DFT results

1. the gas-phase dissociation W(CO)(PH3)⁺ → W(CO) + PH3⁺: ωB97M-V//ωB97X-D3(BJ) (remark: not checked against measurements; a ground state's spin is unsure) energy change on dissociation at 0 K 5.12 eV